DFT results

crystal	case	functional	remark	D(0 K) [eV]
gas-phase dissociation IrMe(CO)⁻ → IrMe⁻ + CO	-	ωB97M-V//ωB97X-D3(BJ)	not checked against measurements; includes a large, rough spin-orbit shift	3.15
reaction IrBr₄⁺(g) → IrBr₃(g) + Br⁺(g)	-	ωB97M-V//ωB97X-D3(BJ)	not checked against measurements	4.48
gas-phase dissociation TaMeCl4⁻ → TaCl4⁻ + CH3	-	ωB97M-V//ωB97X-D3(BJ)	not checked against measurements; a ground state's spin is unsure	2.69
gas-phase dissociation La(iPrCp)3⁻ (rearranged) → La(iPrCp)2 + iPrCp⁻	-	ωB97M-V//ωB97X-D3(BJ)	not checked against measurements	3.03
the gas-phase dissociation TiCl4(OMe2)⁺ → TiCl3(OMe2) + Cl⁺	-	ωB97M-V//ωB97X-D3(BJ)	not checked against measurements	6.12
gas-phase dissociation HiPr-fmd⁺ → (CH3)2CHNCHNH⁺ (rearranged) + iPr	parent molecule: N,N'-diisopropylformamidine	ωB97M-V//ωB97X-D3(BJ)	not checked against measurements	1.34
gas-phase reaction HfCl₃I⁻ → HfCl₂I + Cl⁻	-	ωB97M-V//ωB97X-D3(BJ)	not checked against measurements	2.97
gas-phase dissociation As(CF3)2⁺ (rearranged) → As(CF3)⁺ (rearranged) + CF3	-	ωB97M-V//ωB97X-D3(BJ)	not checked against measurements	2.15
gas-phase dissociation C5F12⁻ (much stretched) → CF3CF2CF2CF2CF2 + F⁻	parent molecule: perfluoropentane	ωB97M-V//ωB97X-D3(BJ)	not checked against measurements	2.14
gas-phase dissociation Zn(OiPr)⁺ → Zn + OiPr⁺ (rearranged)	-	ωB97M-V//ωB97X-D3(BJ)	not checked against measurements; the ion is at best metastable	-1.31
reaction HfCl₂(NH₂)₂⁺(g) → HfCl(NH₂)₂(g) + Cl⁺(g)	-	ωB97M-V//ωB97X-D3(BJ)	not checked against measurements	9.16
the gas-phase dissociation AlHFCl⁻ → AlHF⁻ + Cl	-	ωB97M-V//ωB97X-D3(BJ)	not checked against measurements	4.40